Calculated properties

## monoclinic hafnium(IV) oxide, Rh incorporated on the Hf sublattice (Rh_Hf), spin state with total moment 0 μB for defect charge -1 and 1 μB for defect charge -2
DD-r2SCAN results
remark: such values missed their lab check
PL FWHM (0 K, electron capture, initial charge -1): 0.50 eV

## zincblende SiGe (space group No. 216), interstitial H (H_i), chemically ordered alloy, total spin moment of 0 μ_B in the +1 charge state and 1 μ_B in the 0 charge state, with the 0 state in a metastable geometry
DFT-r2SCAN results
remark: one charge is never the lowest (negative U); such values missed their lab check
PL FWHM (0 K, electron capture, initial charge +1): 0.08 eV
luminescence band width at 0 K for capture of a hole by the defect with charge 0: 0.09 eV